Simulation summary

Task: estimate the LAK on r²SCAN geometries result for an O atom (bonded to 4 Ga; 2.51 Å from the defect) at an O vacancy holding one H (charge -1; as H on metal; the missing O was bonded to 3 Ga; nearest metals Ga at 1.7 Å, Ga at 1.9 Å, Ga at 2.3 Å, Ga at 3.4 Å and Ga at 3.6 Å) in a-Ga2O3 (remark: such values missed their lab check; a learned potential made the glass; metals trap two of the electrons, and in HSE06 such forms are almost never as stable as charge +1).
Answer: oxygen-17 quadrupolar coupling C_Q 4.78 MHz